Calculations on Au2 Cu3 Ga2 Ni1 (Amm2) (keeping the Au₂Cu₃NiSn₂ lattice) with DFT (PBEsol) yield a density of states within about 0.2 eV of the Fermi level of 0.431 states/eV per atom.